DFT results

ScAl [Pm-3m, #221], dissolved Na, element-rich limits at μi = μi(pure element) or where a vacancy formation energy reaches zero, other compounds neglected by PBEsol on r²SCAN geometries (remark: the same calculation in r2SCAN missed its lab check; this route is in doubt) -> Sc-rich equilibrium activation enthalpy of diffusion via V_Sc, with its most stable site as the zero of energy 3.62 eV, activation energy for Al-vacancy-mediated diffusion at equilibrium under Sc-rich conditions, referenced to the most stable site 3.32 eV, activation energy for Sc-vacancy-mediated diffusion at equilibrium under Al-rich conditions, referenced to the most stable site 2.08 eV, Al-rich equilibrium activation enthalpy of diffusion via V_Al, with its most stable site as the zero of energy 5.51 eV